First-principles data

crystal & symmetry & system & method & remark & result \\
\hline
TiVO4 & P212121 & - & PBEsol+DMFT & - & largest screened d-shell local moment in the paramagnetic phase 0.963 μ_B; max. instantaneous d moment 1.558 μ_B \\
(001)-oriented MnAu$_5$Cu$_6$ surface & Immm, orthorhombic & 17.8 Å thin film & HSE06 & doubtful: it includes the strain energy of another functional's geometry & surface formation energy 1.12 J/m^2 \\
(11$\bar{2}$0)-oriented SrRhAs surface & P6$_3$/mmc, hexagonal & 4.2 Å thin film & PBEsol & - & N(E) within ~0.2 eV of E$_F$ 0.999 states/eV per atom \\
K$_3$TeH & Pm$\bar{3}$m, cubic & V$_{\mathrm{K}}^{×}$ center, 40-site supercell, all Δμ = 0 relative to the elemental phases & PBEsol & doubtful & defect formation energy 2.43 eV \\
PdAu$_7$ & Fm$\bar{3}$m, cubic & Cd$_{\mathrm{Pd}}$ center, site fraction 1/4 & optPBE-vdW & - & N(E) within ~0.4 eV of E$_F$ 0.300 states/eV per atom \\
Al4N3P & P3m1 & (11-20) surface, 4.9 Å film & r2SCAN & - & surface formation energy 1.36 J/m^2 \\
Sc2Te3 & Fddd & (001) surface, 12.2 Å film & HSE06 & - & average nearest-neighbour interatomic distance 2.840 Å; separation of the film's two opposite outermost atomic planes 10.49 Å; minimum distance between any two atoms 2.772 Å \\
(001)-oriented CrAl$_{12}$ surface & Im$\bar{3}$, cubic & 7.5 Å thin film & PBEsol & - & surface formation energy 1.29 J/m^2 \\
(11$\bar{2}$0)-oriented Ca$_4$N$_2$ClI surface & R$\bar{3}$m, rhombohedral & 9.2 Å thin film & r2SCAN+SOC & doubtful: it includes the strain energy of another functional's geometry & surface formation energy 0.83 J/m^2 \\
Hg$_4$BiS$_2$Cl$_5$ & P2$_1$, monoclinic & Zn$_{\mathrm{Hg}}$ center (site 2 of 4), site fraction 1/8 & PBEsol & - & substitution energy -0.91 eV \\
BaZnGe & P63/mmc & (11-20) surface, 8.8 Å film & PBEsol & - & ionization energy 3.01 eV \\
Ba$_6$Pd$_2$Zn & - & (11$\bar{2}$0)-oriented film, film thickness ~8 Å, plane indexed on the ordered lattice, Sr replacing the outermost Ba atoms & PBEsol & - & vacuum work function 2.43 eV \\
α-Co$_2$Si & - & Fe$_{\mathrm{Si}}$ center, site fraction 1/8 & PBEsol & - & N(E) within ~0.4 eV of E$_F$ 0.985 states/eV per atom; degree of spin polarisation around E$_F$ -4.94 %; net spin magnetic moment per cell 9.271 μ_B; largest local magnetic moment (spin contribution) 2.398 μ_B \\
CdHgSTe & I2$_1$2$_1$2$_1$, orthorhombic & Hg$_{\mathrm{S}}^{×}$ center, 32-site supercell, all Δμ = 0 relative to the elemental phases & r2SCAN+SOC & doubtful: it includes the strain energy of another functional's geometry & defect formation energy 2.10 eV \\
La$_2$Y$_2$Sc$_2$O$_9$ & Cm, monoclinic & Sc$_{\mathrm{Y}}^{×}$ center (7-fold site), 30-atom supercell & r2SCAN & - & calculated maximum bandgap in the neighbourhood of the Fermi energy 4.253 eV; calculated electronic gap between occupied and empty levels 4.253 eV \\
Sc4Au3In & R-3m & - & r2SCAN & - & length of lattice vector a 4.840 Å; c lattice constant 23.75 Å \\
Fe$_3$Ga & - & (10$\bar{1}$0)-oriented film, thickness ~13 Å, Co replacing the outermost Fe atoms & HSEsol & - & N(E) within ~0.2 eV of E$_F$ 0.355 states/eV per atom; degree of spin polarisation around E$_F$ -30.44 %; largest local magnetic moment (spin contribution) 2.968 μ_B \\
Ag$_2$CuAl$_4$ & R3m, rhombohedral & Pb$_{\mathrm{Al}}$ center (next to 3 Ag, 6 Al and 3 Cu), site fraction 1/16 & r2SCAN+rVV10 & - & N(E) within ~0.4 eV of E$_F$ 0.314 states/eV per atom \\
La$_2$PtPdP$_2$ & P$\bar{6}$m2, hexagonal & V$_{\mathrm{P}}^{×}$ center (next to 3 Pt), 24-atom supercell & r2SCAN+SOC & - & N(E) within ~0.4 eV of E$_F$ 0.371 states/eV per atom \\
Ti3Ni3Ge2Si & P-62m & (10-10) surface, 21.3 Å film & HSE12s & - & vacuum work function 3.64 eV \\
In$_4$P$_2$AsSb & P$\bar{4}$m2, tetragonal & P$_{\mathrm{Sb}}^{×}$ center, 32-atom supercell & HSE06 & - & average nearest-neighbor outward relaxation at the defect site -0.182 Å; maximum host-atom displacement 0.183 Å \\
Y$_3$Cu$_2$Au & P4/mmm, tetragonal & - & r2SCAN+SOC & - & N(E) within ~0.4 eV of E$_F$ 0.610 states/eV per atom \\
Ba$_2$TaRuO$_6$ & Fm$\bar{3}$m, cubic & In$_{\mathrm{Ta}}$ center, site fraction 1/4 & PBEsol & - & substitution energy 5.82 eV \\
(100)-oriented LaPdBi$_2$ surface & P4/nmm, tetragonal & 9.3 Å thin film & HSE06 & - & vacuum work function 3.77 eV \\
(001)-oriented Nb$_6$WMo$_5$ surface & Immm, orthorhombic & 20.3 Å thin film & PBEsol & - & N(E) within ~0.2 eV of E$_F$ 0.719 states/eV per atom \\
(100)-oriented Nb$_2$Si surface & I4/mcm, tetragonal & 12.3 Å thin film & MVS & - & N(E) within ~0.2 eV of E$_F$ 0.800 states/eV per atom \\
HfNi$_4$Al$_3$ & R$\bar{3}$m, rhombohedral & Ge$_{\mathrm{Al}}$ center (8-fold site), site fraction 1/12 & PBEsol & - & substitution energy 0.96 eV \\
(110)-oriented Mg$_3$HfNi$_4$ surface & P4/mmm, tetragonal & 6.5 Å thin film & HISS & - & vacuum work function 4.08 eV \\
Mg$_3$Zn$_5$Se$_4$Te$_4$ & Pm, monoclinic & V$_{\mathrm{Te}}^{×}$ center (site 2 of 4), 32-site supercell, all Δμ = 0 relative to the elemental phases & PET-OMAD-S (machine-learned potential) & - & defect formation energy 2.84 eV \\
AcZn$_2$PN$_4$ & I$\bar{4}$2m, tetragonal & - & r2SCAN & - & length of lattice vector a 5.306 Å; c lattice constant 7.091 Å \\
SnSbAs$_2$ & R3m, rhombohedral & Bi$_{\mathrm{Sn}}$ center, site fraction 1/7 & rev-vdW-DF2 & - & N(E) within ~0.4 eV of E$_F$ 0.401 states/eV per atom \\
Sc3Ni4Ge4 & Immm & neutral Ni-on-Ge antisite (9-fold site), 33-atom cell & r2SCAN & - & average nearest-neighbor outward relaxation at the defect site -0.060 Å; maximum host-atom displacement 0.188 Å \\